* the reaction CF3CO* → CF2CO* + F* on Ir(211): RPBE//rev-vdW-DF2 (remark: not checked against measurements) energy change of the surface reaction, each species adsorbed on its own 0.47 eV
* acac(ads) + CH3CH2OH(ads) → Hacac(ads) + CH3CH2O(ads) on Ru(0001), Hacac: acetylacetone (enol), acac: acetylacetonate: optB88-vdW//rev-vdW-DF2 (remark: not checked against measurements) energy change of the surface reaction, each species adsorbed on its own -0.15 eV
* (101) surface of α-cristobalite SiO2 with 4.9 Q³ silanols/nm², band of the O-H stretch of weakly hydrogen-bonded OH bonded to Si (one mode per cell) at the reacting site after the step O-H* + SiH3(NiPr2) → O-SiH3* + HNiPr2, cell area 1.6 nm²: r2SCAN+rVV10 (remark: not checked against measurements; the product may have lower forms) I_IR per cell (E ⊥ surface) 2.1 km/mol
* the gas-phase dissociation Se(OH)(OEt)⁺ → Se(OEt) + OH⁺: ωB97M-V//ωB97X-D3(BJ) (remark: not checked against measurements) E_diss at 0 K 7.49 eV
* amorphous HfO2 surface with OH at an areal density of 6.7 nm⁻², Xe atom (no bond to the surface) of reacted XeF2 (split into Xe (with no bond to the surface) and 2 × F (on Hf)), at a coverage of 0.84/nm²: HSE06 ΔSCF on r2SCAN+rVV10 geometries (remark: not checked against measurements; one small patch, and a learned potential made the glass; other products may be lower) Xe 3d5/2 CLS relative to Xe coordinated to 2 F in an isolated XeF2 molecule -5.23 eV
* TiSi2 (Fddd), isolated 0.64 nm thick (001) slab, 3-atomic-layer slab with an ordered overlayer of 5.1 N atoms per nm² adsorbed on its upper surface, axes chosen so that a < b < c: PBEsol on rescaled r2SCAN geometries electronic density of states D(E_F) per atom of the conducting material 0.465 states/(eV atom)
* bixbyite In2O3 (Ia-3), Zn on In's site, C2-symmetric In site, charge -1, no free-carrier scattering, 1e20 defects/cm³: r2SCAN + T-matrix and Boltzmann transport (remark: this method missed its lab check on dopants that give free carriers; the defect's scattering is probably a little low) avg. phonon-defect relaxation rate 1/τ_def (f = 0.5 THz) 0.017 ns⁻¹, avg. phonon-defect relaxation rate 1/τ_def (f = 1 THz) 0.26 ns⁻¹, avg. phonon-defect relaxation rate 1/τ_def (f = 1.5 THz) 1.2 ns⁻¹, avg. phonon-defect relaxation rate 1/τ_def (f = 2 THz) 3.7 ns⁻¹, avg. phonon-defect relaxation rate 1/τ_def (f = 3 THz) 12 ns⁻¹, avg. phonon-defect relaxation rate 1/τ_def (f = 4 THz) 23 ns⁻¹
* gas-phase ligand exchange Mo(CH2CHCH2)Cp(CO)2 + AlH3 → MoHCp(CO)2 + AlH2(CH2CHCH2): ωB97X-D3(BJ) bond length r(Mo–C) (reactant 1, reacting bond) 2.20 angstrom, MBO(Mo–C) for the reacting bond in the first reactant 1.98, Hirshfeld stockholder charge of the first reactant's molybdenum atom 0.38 e, second reactant's reacting Al–H bond length 1.59 angstrom, Mayer's bond order for the reacting aluminum-hydrogen bond in the second-listed reactant 0.95, Hirshfeld charge on Al in the second reactant 0.49 e
* amorphous SiBCN with 8% H (modelled as Si28B24N54C8H10), reaction B-C + H2 → B-H + H-C of one molecule with one B-C bond, at one 1.55 Å bond picked as typical, with the attacked B bonded to 2 N and 1 C, and the leaving C to 2 B and 2 Si at angles of 99°, 111° and 118° to the bond, at the transition state: r2SCAN+rVV10 (remark: the glass is a bond-switching model; other bonds change too) atoms-in-molecules (AIM) charge on the B undergoing attack 2.15 e, q_Bader(leaving C) -2.32 e, q_Bader(attacking H of the molecule) -0.47 e, net Bader charge on the transferring H 0.07 e
* OH-terminated α-Al2O3(0001) with 15.3 bridging OH nm⁻², band of the antisymmetric deformation of SiH3 bonded to O (2 modes per cell) at the reacting site after the step O-H* + SiH3(NSi2H6) → O-SiH3* + disilazane, cell area 1.4 nm²: r2SCAN+rVV10 (remark: the product may have lower forms) band composition (share of the assigned motion) 77 %
* O in place of one N atom 0.8 Å below the N-terminated ε-TaN(10-11) surface: r2SCAN+rVV10 on rescaled rev-vdW-DF2 geometries (remark: the same calculation in rev-vdW-DF2 missed its lab check on pure metals) substitution energy (O taken from gaseous H2O minus H2, N returned to gaseous NH3 minus 3/2 H2) -0.39 eV, segregation energy E_seg with respect to the same type of site at a depth of 4.8 Å (negative if this site is favoured) -0.81 eV
* gas-phase dissociative ionization e⁻ + Si(CH2tBu)F3 → Si(CH2tBu)F2 + F⁺ + 2 e⁻: B2GP-PLYP-D3(BJ)//ωB97X-D3(BJ) (remark: not checked against measurements) 0 K thermochemical limit for the reaction 24.33 eV
* the gas-phase reaction SnCl3(OEt) → SnCl2(OEt) + Cl: a collision-limit estimate on ωB97M(2)//PBE0-D3(BJ) (remark: not checked against measurements) common logarithm of an upper bound on the high-pressure-limit rate constant in s⁻¹ at 200 °C -22.0, common logarithm of an upper bound on the high-pressure-limit rate constant in s⁻¹ at 300 °C -15.2, common logarithm of an upper bound on the high-pressure-limit rate constant in s⁻¹ at 400 °C -10.4
* gas-phase reaction Ir(EtCp)(C2H4)2 → Ir(C2H4)2 + EtCp: ωB97M-V//PBE0-D3(BJ) (remark: not checked against measurements) DH_298 (bond dissociation enthalpy) 351.7 kJ/mol, ΔG_r at 298 K and 1 bar 291 kJ/mol, ΔG_r at 500 K and 1 bar 249 kJ/mol, ΔG_r at 700 K and 1 bar 206 kJ/mol
* Cu substituting for Co at the coincidence interface of Si-terminated CoSi2(111) with Ta-terminated WC-type TaN(0001), one impurity atom per 0.86 nm², near-coincidence match of 7:12 surface cells, in-plane rotation 10.9°, misfit accommodated by straining TaN -2.2% and -2.2%: DFT-r2SCAN (remark: this method missed its lab check; an idealized interface, with no sites tried inside the TaN; the conductor would break within itself first) free-surface minus interface segregation energy per solute atom (Rice-Wang, negative = embrittling), with the solute on the CoSi2 fracture surface -0.66 eV, ΔW_sep (solute on the CoSi2 fracture surface) -0.12 J/m2
* monoclinic P21/c HfO2 doped with 6.25% Ti on the cation sites, ε_xx = ε_yy = -3% referred to the polar phase's (111) plane, this phase's own lowest-energy orientation, one SQS realization, Hf30Ti2O64: DFT-PBEsol (remark: not checked against measurements; the monoclinic phase is strongly distorted) calculated band-gap energy (counting any defect levels) 3.3 eV